First-principles data

TbCo₂Si₂ in I4/mmm by DFT (r2SCAN) -> Drude plasma energy 4.1 eV, r.m.s. band velocity at the Fermi level 0.47 ×10⁶ m/s, ħω_ln 24 meV, Allen–Dynes root-mean-square phonon frequency ω2 31 meV, electron-phonon coupling constant λ times mean square phonon energy 170 meV², median phonon energy weighted by α²F(ω)/ω 25 meV
CaGa₂Al₂ in I4/mmm by DFT (r2SCAN) -> a-axis plasma energy 5.2 eV, ħω_p,c 3.2 eV